In<sub>2</sub>Al<sub>3</sub>As<sub>5</sub> in No. 160, Ge incorporated on the Al sublattice (site 3 of 3), dopant: Ge, 16.7% by PBE+D3(BJ) → calculated energy separation between the highest filled and lowest empty states 0.000 eV
gallium(III) arsenide in No. 119, Si incorporated on the Ga sublattice, 12.5% Si doping, -2% biaxial strain in the (001) plane by PBE → calculated energy separation between the highest filled and lowest empty states 0.000 eV
molybdenum diselenide in No. 194, Fe incorporated on the Mo sublattice, biaxial ε<sub>∥</sub> = -3% on (0001), doping level 1/8 by PBE+D3(BJ) → calculated energy separation between the highest filled and lowest empty states 0.000 eV
SnSiC<sub>2</sub> in No. 156, neutral Sn monovacancy (site 1 of 3), 36-site supercell by PBEsol (remark: doubtful: the moment doesn't fit the electron count, so bands are partly filled on this k-mesh) → calculated energy separation between the highest filled and lowest empty states 0.000 eV
HfTiS2Se2, Br substituting for S in a sheet, under -1.6% of biaxial strain in its plane, 8.33% Br by PBEsol → calculated energy separation between the highest filled and lowest empty states 0.000 eV
LaBN<sub>2</sub> in No. 2, C incorporated on the N sublattice (site 5 of 6), site fraction 1/12 by PBE0@PBE → calculated energy separation between the highest filled and lowest empty states 2.322 eV, total spin moment per cell 1 Bohr magnetons, maximum spin magnetic moment on a single atom 0.202 Bohr magnetons
Si<sub>5</sub>Ge<sub>4</sub>Sn in No. 44 by PBE → calculated energy separation between the highest filled and lowest empty states 0.077 eV
Sn<sub>2</sub>S<sub>3</sub>Se in No. 156, neutral Se monovacancy, +1% biaxial strain in the (0001) plane, 24-atom supercell by PBE+D3(BJ) → calculated energy separation between the highest filled and lowest empty states 0.116 eV
argutite (germania), P incorporated on the O sublattice, dopant: P, 6.25% by LDA → calculated energy separation between the highest filled and lowest empty states 0.000 eV
SnSi<sub>5</sub>Ge<sub>6</sub> in No. 156 by GFN1-xTB (tight binding) → calculated energy separation between the highest filled and lowest empty states 0.000 eV
InAlO2 in P63/mmc, Pb substituting for In, 1 in 8 by r2SCAN → calculated energy separation between the highest filled and lowest empty states 0.000 eV
YScGaN<sub>3</sub> in No. 156, Ge incorporated on the N sublattice (next to 3 Ga and 3 Sc), site fraction 1/12 by HSE06 → calculated energy separation between the highest filled and lowest empty states 0.000 eV